Simulation summary

Li$_{4}$H$_{3}$I (space group Pm-3m, #221) | GGA-PBEsol (remark: doubtful: the cell and its end members may not have kept one structure) | alloy formation enthalpy from the Fm-3m parent compounds LiH and LiI 336.8 meV atom⁻¹